Calculated properties

| crystal | symmetry | functional | result |
|---|---|---|---|
| C<sub>2</sub>H<sub>4</sub>F<sub>2</sub>O<sub>6</sub>Pb<sub>2</sub>S<sub>2</sub> | C2/c | r²SCAN shifted to the HSE06 gap with spin–orbit coupling | b-axis refractive index at 589 nm 1.83; refractive index at 589 nm nearly normal to the ab plane 1.84; refractive index at 589 nm for light polarized at 4° to a 1.85 |
| CuMgScTe<sub>3</sub> | P2<sub>1</sub>/m | r²SCAN+rVV10 | mean Bader charge on copper atoms 0.10 e; mean Bader charge on magnesium atoms 1.66 e; mean Bader charge on scandium atoms 1.68 e; mean Bader charge on tellurium atoms -1.14 e |
| C<sub>6</sub>H<sub>6</sub>N<sub>4</sub>O<sub>2</sub> | P-1 | r²SCAN+rVV10 | electron band mass 3.20 m0 |
| Cs<sub>3</sub>Ca<sub>2</sub>F<sub>7</sub> | I4/mmm | r2SCAN meta-GGA | E<sub>hull</sub> 0.0 meV/atom; cohesive energy 4.63 eV per atom; volumetric mass density 4.19 g/cm^3 |
| reedmergnerite (NaSi<sub>3</sub>BO<sub>8</sub>) | - | r2SCAN meta-GGA | ΔE(VB1–VB2) 0.04 eV |
| Li8BaAg4 | I4/mmm | r2SCAN meta-GGA | unscreened free-carrier plasma energy ħω_p 4.18 eV; minimum Drude plasma frequency over polarization directions 3.92 eV; lowest plasmon excitation energy 7.45 eV; LSPR quality factor −ε′/ε″ (λ = 633 nm) 2.6; solar energy absorption of an opaque layer 19 %; T<sub>vis</sub> of a 10 nm film 53 % |
| Cs2Ag2BaI6 | C2/m | r²SCAN+rVV10 | V<sub>zz</sub> at the Ba nucleus -4.91 ×10²¹ V/m²; asymmetry parameter η of the Ba EFG tensor 0.64; absolute value of the nuclear quadrupole coupling constant of barium 28.0 MHz; highest pure quadrupole resonance frequency of barium 14.9 MHz |
| CaAg<sub>4</sub>Ge<sub>2</sub> | Cmmm | r2SCAN meta-GGA | stiffness coefficient c<sub>44</sub> 35.9 GPa; stiffness coefficient c<sub>55</sub> 23.6 GPa; stiffness coefficient c<sub>66</sub> 32.0 GPa |
| defect chalcopyrite ZnGa<sub>2</sub>Te<sub>4</sub> | - | r²SCAN+rVV10 | stiffness coefficient c<sub>16</sub> 0.2 GPa |
| Ca<sub>2</sub>AgGa<sub>3</sub> | Cm | r2SCAN meta-GGA | width of the hyperbolic frequency range 0.00 eV; average imaginary part of the interband relative permittivity (800–2500 nm) 25 |
| Ni3Se4 | R-3m | r²SCAN+rVV10 | width of the hyperbolic frequency range 0.00 eV; average imaginary part of the interband relative permittivity (800–2500 nm) 48 |
| PdV<sub>2</sub>Te<sub>6</sub> | C2/m | r²SCAN+rVV10 | size of the spin moment per vanadium atom with spin-orbit interaction included 1.79 μ_B |